Computed values

SiHCl3 adsorbed on Ru/Si-terminated CsCl-type RuSi(110) precovered with 16.5 Ru per nm² (supercell area of 0.97 nm²) was studied in rev-vdW-DF2 (remark: the program warned about an electronic state; an adsorbed state may be short-lived; it may split as it lands), where its net Bader charge on the adsorbate equals 0.00 e, its work function change on adsorption equals -1.20 eV and its highest harmonic wavenumber of the adsorbate equals 2219 cm-1.
Within rev-vdW-DF2, the Br-precovered (6.4 atoms/nm²) Si termination of tetragonal WSi2(112) with one I adatom added (supercell area of 1.24 nm²) (remark: the surface itself rearranges; the layer rearranges into a higher form than its reference, and a lower one may exist; the layer has a lower arrangement that the search missed) is found to have a net Bader charge on the adsorbate of -0.39 e, a work function change on adsorption of -0.17 eV and a highest harmonic wavenumber of the adsorbate of 145 cm-1.
Within rev-vdW-DF2, SiCHCH2 on θ-CuAl2(101), Al/Cu termination is found to have a net Bader charge on the adsorbate of -2.20 e, a work function change on adsorption (one adsorbate per 1.41 nm²) of -0.22 eV and a highest harmonic wavenumber of the adsorbate of 2927 cm-1.
Ir(100) with adsorbed CCCHCHO was studied in rev-vdW-DF2, where its net Bader charge on the adsorbate equals -0.87 e, its work function change on adsorption (one adsorbate per 1.19 nm²) equals -0.37 eV and its highest harmonic wavenumber of the adsorbate equals 3037 cm-1.
CH3CH2I adsorbed on Ru(0001) precovered with 4.9 C2H5 per nm² (1.02 nm² cell) was studied in rev-vdW-DF2 (remark: the layer has a lower arrangement that the search missed; the search may have missed a lower arrangement of the layer), where its net Bader charge on the adsorbate equals 0.01 e, its work function change on adsorption equals -0.34 eV and its highest harmonic wavenumber of the adsorbate equals 3078 cm-1.
Ni(CH2CHCH2)(CH2CCH2) adsorbate on delta-Ni2Si(100) indexed with b < a < c, Ni termination, precovered with SiCl at 8.6 nm⁻² (supercell area of 1.05 nm²) was studied in rev-vdW-DF2 (remark: the surface itself rearranges; the layer rearranges into a lower form than its reference; an adsorbed state may be short-lived), where its net Bader charge on the adsorbate equals 0.65 e, its work function change on adsorption equals -1.41 eV and its highest harmonic wavenumber of the adsorbate equals 3142 cm-1.
the SiH3N(CH3)2 adsorbate on a tetragonal MoSi2(112) slab with Si termination and a pre-existing Br adlayer of 6.5 atoms nm⁻² (supercell area of 1.24 nm²) was studied in rev-vdW-DF2 (remark: the surface itself rearranges; the layer rearranges into a higher form than its reference, and a lower one may exist; the layer has a lower arrangement that the search missed), where its net Bader charge on the adsorbate equals -0.02 e, its work function change on adsorption equals -0.89 eV and its highest harmonic wavenumber of the adsorbate equals 3079 cm-1.
adsorbed SiH2Cl2 on CoSi(100) (mixed Co/Si termination, PF3 precoverage 4.3 nm⁻²) (supercell area of 1.17 nm²) was studied in rev-vdW-DF2, where its net Bader charge on the adsorbate equals -0.02 e, its work function change on adsorption equals 0.16 eV and its highest harmonic wavenumber of the adsorbate equals 2181 cm-1.